Computed values

We ran r2SCAN meta-GGA on an O atom (bonded to 2 In and 1 Ga; 3.67 Å from the defect) at an O vacancy holding one H (charge +1; as H on metal; the missing O was bonded to 2 Ga and 1 Zn; nearest metals Ga at 1.7 Å, Zn at 1.8 Å, Ga at 2.8 Å, Zn at 3.4 Å and Ga at 3.7 Å) in underdense amorphous InGaZnO4 of density 5.24 g/cm³ (remark: not checked against measurements; a learned potential made the glass; the structure isn't a minimum in HSE06; includes a lasting rearrangement of the glass; without the cell's charged background, about 0.2 eV higher per unit of positive charge; with the core hole its sign may differ) and found that its initial-state O 1s binding-energy shift (relative to its element's mean in the defect-free film) is 0.29 eV and its initial-state O 1s binding-energy shift (relative to the same atom without the defect) is -0.01 eV.